formula	case	theory	remark	lg θ_eq for molecular adsorption at 250 °C, with no reactions considered
a-HfO2 with an OH site density of 6.7 sites/nm²	trichloro(cyclopentadienyl)hafnium adsorbed on a full inhibitor layer of bis(dimethylamino)dimethylsilane (bound by SiMe2(NMe2)2 + H* → SiC4H12N* + C2H7N; 1.7 per nm²), less one molecule per cell,, supercell area 1.19 nm², p_gas = 10 Pa	transition-state theory on r2SCAN+rVV10	not checked against measurements; one patch of a glass that a learned potential made; with estimated vibrations	-3.8